Q: What does r2SCAN+SOC give for PbHgCu2S4 [I-42m, #121] (remark: doubtful: it includes the strain energy of another functional's geometry)?
A: The ΔEf is -0.30 eV per atom.